DFT results

At the LAK on r2SCAN geometries level, an O atom (neighbours In at 2.06 Å (which has 4 O), In at 2.09 Å (6 O), Zn at 2.14 Å (5 O); 3.47 Å from the defect) at an O vacancy holding one H (charge 0; as H on metal; the missing O was bonded to 1 In, 1 Ga and 1 Zn; nearest metals Zn at 1.7 Å, In at 2.1 Å, Ga at 2.5 Å, Zn at 3.2 Å and Zn at 3.5 Å) in amorphous InGaZnO4 generated with a cooling rate of 270 K/ps (remark: not checked against measurements; a learned potential made the glass; this form is never the stable one in HSE06) shows an isotropic hyperfine interaction constant of the ¹⁷O nucleus of -69.0 MHz, a principal value of A(¹⁷O) with the smallest magnitude of -48.0 MHz, a ¹⁷O hyperfine coupling A_yy (intermediate-magnitude principal value) of -49.0 MHz and a principal ¹⁷O hyperfine coupling constant of largest magnitude of -110 MHz.

At the RPBE//rev-vdW-DF2 level, N2(ads) on Ru(0001) (remark: the same calculation in rev-vdW-DF2 missed its lab check on binding energies) shows a harmonic free energy of adsorption at 10 Pa and 200 °C of 0.79 eV, a harmonic free energy of adsorption at 10 Pa and 300 °C of 1.01 eV and a harmonic free energy of adsorption at 10 Pa and 400 °C of 1.23 eV.